Computed values

formula  system  functional  d(N–Al) at the TS (bond formed) [Å]  d(H–N) at the TS (bond formed) [Å]  transition-state interatomic distance of the N–H bond broken in the reaction [Å]  lower limit of the transition-state imaginary frequency [cm^-1]
bare AlN(10-10) surface  reaction N2H4(g) → N2H3* + H* (dissociative adsorption; N2H3 goes to the Al atom and H to the N atom) at two bonded surface atoms (bare Al and bare N), periodic surface cell, 1.23 nm²  r2SCAN+rVV10  2.00  1.48  1.24  1255